Computed values

According to r²SCAN, SrSiO3 (Pna2_1, orthorhombic) (for T = 300 K) has a frequency below which heat is carried in 100 nm grains (50%) of 60 cm-1 and a frequency below which heat is carried in 100 nm grains (90%) of 417 cm-1.